Calculated properties

When lonsdaleite silicon ([1-100]–[11-20] shear strain: +2.25%) is calculated with RPBE, the energy relative to the unstrained cell is 2.165 meV/atom and the shear stress is 1.487 GPa.
When w-BN (space group P63mc) (-1.2% biaxial strain in the (10-10) plane) is calculated with DFT (PBE), the energy relative to the unstrained cell is 6.177 meV/atom and the mean in-plane stress, positive in tension is -12.78 GPa.
We ran GFN1-xTB (tight binding) on cubic aluminum arsenide (uniaxially strained by +4.5% along [001]) and found that its energy relative to the unstrained cell is 7.077 meV/atom and its uniaxial stress, positive in tension is 2.489 GPa.
We ran PBE+D3 on B₂NP (space group No. 8) (uniaxially strained by -1.5% along [010]) and found that its energy relative to the unstrained cell is 3.360 meV/atom and its uniaxial stress, positive in tension is -7.176 GPa.
We ran GFN1-xTB (tight binding) on C (space group Fd-3m) (-0.8% biaxial strain in the (001) plane) and found that its energy relative to the unstrained cell is 2.718 meV/atom and its mean in-plane stress, positive in tension is -9.887 GPa.
When zincblende aluminium phosphide (space group No. 216) (uniaxially strained by +1% along [111]) is calculated with LAK, the energy relative to the unstrained cell is 1.093 meV/atom and the uniaxial stress, positive in tension is 1.702 GPa.
When AuIn₂ intermetallic (space group No. 225) (-3% equibiaxial strain in (001)) is calculated with r2SCAN meta-GGA (remark: doubtful), the energy relative to the unstrained cell is 10.19 meV/atom.
When antifluorite lithium selenide (+2% equibiaxial strain in (111)) is calculated with PET-OMat-S (machine-learned potential), the energy relative to the unstrained cell is 3.294 meV/atom and the mean in-plane stress, positive in tension is 1.351 GPa.
When the magnesium zinc oxide MgZnO₂ (space group No. 160) ((0001) in-plane biaxial strain of +1.5%, no out-of-plane cell relaxation) is calculated with DFT (PBEsol), the energy relative to the unstrained cell is 4.008 meV/atom and the mean in-plane stress, positive in tension is 4.487 GPa.
When Mg2Si (space group Fm-3m) (-2.25% uniaxial strain along [110], other dimensions held) is calculated with DFT (PBEsol), the energy relative to the unstrained cell is 4.376 meV/atom and the uniaxial stress, positive in tension is -2.798 GPa.
When zinc telluride (space group No. 216) (uniaxially strained by +2% along [111]) is calculated with PET-OMAD-S+D3(BJ) (machine-learned potential), the energy relative to the unstrained cell is 2.759 meV/atom and the uniaxial stress, positive in tension is 1.639 GPa.
When hexagonal nickel antimonide (+3% uniaxial deformation along [0001], cell otherwise fixed) is calculated with SevenNet-l3i5 (machine-learned potential), the energy relative to the unstrained cell is 7.482 meV/atom and the uniaxial stress, positive in tension is 4.367 GPa.
When Ga₂AlNAs₂ (space group No. 119) (-1% equibiaxial strain in (001)) is calculated with DFT (PBE), the energy relative to the unstrained cell is 1.722 meV/atom and the mean in-plane stress, positive in tension is -1.388 GPa.
When AlBN2 (space group R3m) (-1.6% biaxial strain in the (0001) plane) is calculated with SevenNet-0 (machine-learned potential), the energy relative to the unstrained cell is 7.084 meV/atom and the mean in-plane stress, positive in tension is -8.973 GPa.
We ran r2SCAN meta-GGA on zincblende gallium antimonide (uniaxially strained by +0.75% along [111]) and found that its energy relative to the unstrained cell is 0.428 meV/atom and its uniaxial stress, positive in tension is 0.717 GPa.
When alpha-germanium monotelluride ((0001) in-plane biaxial strain of +1.6%, no out-of-plane cell relaxation) is calculated with DFT (PBEsol), the energy relative to the unstrained cell is 5.004 meV/atom and the mean in-plane stress, positive in tension is 1.875 GPa.
When fluorite-type SrCl2 (space group Fm-3m) (+2% biaxial strain in the (001) plane) is calculated with PBE+D3(BJ), the energy relative to the unstrained cell is 5.415 meV/atom and the mean in-plane stress, positive in tension is 1.514 GPa.
When silicon carbide (space group No. 65) ([010]–[100] shear strain: +6.75%) is calculated with r2SCAN+D3(BJ), the energy relative to the unstrained cell is 3.090 meV/atom and the shear stress is 1.091 GPa.
We ran GFN1-xTB (tight binding) on hcp Ag (space group P63/mmc) (+1% biaxial strain in the (0001) plane, other dimensions held) and found that its energy relative to the unstrained cell is 2.711 meV/atom and its mean in-plane stress, positive in tension is 2.230 GPa.
When ZrO2 (space group P42/nmc) (+3% biaxial strain in the (001) plane, other dimensions held) is calculated with rVV10, the energy relative to the unstrained cell is 33.51 meV/atom and the mean in-plane stress, positive in tension is 14.55 GPa.